HfTiOS (P-3m1) by PBEsol → lowest zone-center optical phonon frequency (negative if imaginary) 70.64 1/cm
ZnIr2S4 (Fd-3m) by SCAN0 → calculated VBM–CBM gap 3.09 eV
EuCa3Zn2 (P4mm) by r2SCAN → formation enthalpy -0.18 eV/atom
BaWAs3 (C2/m), at 3 GPa by r2SCAN → D(E) averaged from about 0.2 eV below to about 0.2 eV above EF 0.323 states/eV per atom
MnPtNi4 (Cmmm), [100] axis strained uniaxially by -0.75% by r2SCAN → longest Pt–X distance (X = first-shell neighbor) 2.608 Å, avg. transverse strain εT 0.275 %
Mg3Ca (Pm-3m) by r2SCAN → lowest zone-center optical phonon frequency (negative if imaginary) 143.3 1/cm, electron-phonon coupling constant λ 0.315, electron mean free path λ (300 K) 13.43 nm
SrRuP (P4/nmm) by SevenNet-0 (machine-learned potential) (remark: without LO-TO splitting) → ω_max(Γ) 345 1/cm
Na2ThP2 (P-3m1) by LDA+SOC → formation enthalpy -0.84 eV/atom
L12 FePd3 (Pm-3m) by HSE12 → calculated VBM–CBM gap 0.00 eV [experiment: band gap 0 eV (a metal, no gap)]
As2OSe2 (C2/m) by LDA → electron effective mass 0.24 m_e
RbLiZnO2 (P3m1) by HSE06 → calculated VBM–CBM gap 3.24 eV
β-YAl3 (R-3m) by CHGNet 0.3.0 (machine-learned potential) → volume 19.6 Å³/atom
AuCuHgGeS4 (I-4), at the lattice parameters of AuCuHgSiS4 by HSE06 → calculated VBM–CBM gap 0.80 eV
MgPb3O4 (P-43m) by HSE06 → volume 19.0 Å³/atom
Pt2IBr3 (P1) by r2SCAN → ρ 6.848 g/cc, mean nearest-neighbor separation 2.472 Å, a-axis length 6.350 Å, lattice constant b 6.741 Å, lattice constant c 8.778 Å, avg. distance from I to its 2 NNs 2.593 Å
Ge3STe2 (Cm) by LC-ωPBE → calculated VBM–CBM gap 4.14 eV